formula  symmetry  method  result
NbMnSb  F-43m, cubic  DFT-r2SCAN  ΔEf -0.1 eV atom⁻¹
LiCuO2  C2/m  DFT-PBE  volume per atom 10 Å³/atom
KNi4Se3  P4/mmm, tetragonal  DFT-r2SCAN  magnetic moment 0.0 μ_B/atom
ordered Zr0.5Ti0.5Al2  F-43m, cubic  DFT-r2SCAN  modulus of rigidity 102 GPa; modulus of elasticity in tension 239 GPa
TlOs2VO8  C2, monoclinic  DFT-r2SCAN  largest atomic magnetic moment 0.90 Bohr magnetons; magnetization 0.00 T; min(E_non-FM) − EFM -88.5 meV per magnetic atom
CuMn2O4  Fd-3m  DFT-PBE  largest atomic magnetic moment 2.13 Bohr magnetons; magnetization 0.83 T; spin polarization ratio at the Fermi energy (absolute value) 91 %; min(E_non-FM) − EFM 22 meV per magnetic atom
VReO6  R3  r²SCAN+rVV10  volume per atom 12 Å³/atom
BaCaMn2As4  Pmn21, orthorhombic  DFT-r2SCAN  D_calc 5.20 g/cm3; energy above the convex hull of competing phases 27 meV/atom; cohesive energy 3.68 eV atom⁻¹